Calculated properties

formula & space group & case & theory & remark & result & expt. \\
\hline
trigonal AlAuSe$_2$ & No. 156 & - & DFT (PBE) & - & density of states N(E) averaged over approximately E$_F$ ± 0.2 eV 0.159 states/eV per atom & - \\
trigonal AlCuAg & No. 156 & - & r2SCAN+rVV10 & - & density of states N(E) averaged over approximately E$_F$ ± 0.2 eV 0.289 states/eV per atom; mean Fermi velocity ⟨v$_F$⟩ 9.588 10⁵ m/s & - \\
tetragonal Nb$_2$SrBaO$_6$ & No. 123 & same cell size and shape as BaSrRu$_2$O$_6$ & DFT (PBE) & doubtful & density of states N(E) averaged over approximately E$_F$ ± 0.2 eV 0.242 states/eV per atom & - \\
trigonal PbSi$_3$C$_3$Sn & No. 156 & - & DFT (PBEsol) & - & density of states N(E) averaged over approximately E$_F$ ± 0.2 eV 0.246 states/eV per atom & - \\
L10 FeNi & - & uniaxial [001] strain of -1.5% & DFT (PBE) & - & density of states N(E) averaged over approximately E$_F$ ± 0.2 eV 0.643 states/eV per atom; mean Fermi velocity ⟨v$_F$⟩ 4.587 10⁵ m/s; spin polarization around the Fermi energy -48.39 %; largest atomic spin magnetic moment 2.650 μB; total energy per atom referenced to zero strain 1.622 meV per atom; σ (uniaxial, tension positive) -3.022 GPa & unstrained Fe0.5Ni0.5 (alloy, Fm-3m): ordered moment = 2.54 μB (single crystal, for Fe, 300 K, disordered, neutron scattering) \\
rhombohedral ZrSi$_4$C$_3$Ge$_2$ & No. 160 & external pressure of 9 GPa & DFT-LDA & doubtful: the cells may differ in a second way, such as a distortion that only some of them made, so their differences needn't come from the stated change & density of states N(E) averaged over approximately E$_F$ ± 0.2 eV 0.332 states/eV per atom & - \\
orthorhombic WVZr & No. 74 & - & DFT (PBE) & - & density of states N(E) averaged over approximately E$_F$ ± 0.2 eV 1.201 states/eV per atom & - \\
Ni3Pd3Al2 & R3m & at 20 GPa & DFT (PBE) & - & density of states N(E) averaged over approximately E$_F$ ± 0.2 eV 0.537 states/eV per atom & - \\
cubic ZrHf$_3$N$_4$ & No. 221 & - & DFT (PBEsol) & - & density of states N(E) averaged over approximately E$_F$ ± 0.2 eV 0.308 states/eV per atom; isotropic shear modulus μ (Hill approximation) 170.8 GPa; Hill-averaged Young's modulus 427.6 GPa; single-crystal elastic constant C11 649.2 GPa; single-crystal elastic constant C12 106.7 GPa; single-crystal elastic constant C44 124.1 GPa & - \\
AgSn2As2 & R-3m & - & DFT (PBEsol) & - & density of states N(E) averaged over approximately E$_F$ ± 0.2 eV 0.352 states/eV per atom & - \\
rhombohedral AlCo & No. 166 & under biaxial strain of +2% in the (0001) plane, other dimensions fixed & LAK & - & density of states N(E) averaged over approximately E$_F$ ± 0.2 eV 0.486 states/eV per atom; mean Fermi velocity ⟨v$_F$⟩ 4.644 10⁵ m/s; spin polarization around the Fermi energy -45.16 %; largest atomic spin magnetic moment 1.611 μB & - \\
Ge2SbGaTe5 & P3m1 & +0.75% biaxial strain in the (0001) plane & rev-vdW-DF2 & - & density of states N(E) averaged over approximately E$_F$ ± 0.2 eV 0.279 states/eV per atom; total energy per atom referenced to zero strain 0.583 meV per atom; mean in-plane stress σ$_∥$ (positive = tensile) 0.486 GPa & - \\
fcc La & - & - & rSCAN & doubtful & density of states N(E) averaged over approximately E$_F$ ± 0.2 eV 1.861 states/eV per atom & - \\
hexagonal MoAsBr & No. 187 & - & TPSS & - & density of states N(E) averaged over approximately E$_F$ ± 0.2 eV 0.891 states/eV per atom & - \\
In2PSb & P3m1 & - & revTPSS & - & density of states N(E) averaged over approximately E$_F$ ± 0.2 eV 0.052 states/eV per atom & - \\
tetragonal Ni$_6$FeMn & No. 123 & +1.2% equibiaxial strain in (110) & DFT (PBEsol) & - & density of states N(E) averaged over approximately E$_F$ ± 0.2 eV 0.752 states/eV per atom; spin polarization around the Fermi energy -40.14 %; largest atomic spin magnetic moment 3.404 μB & - \\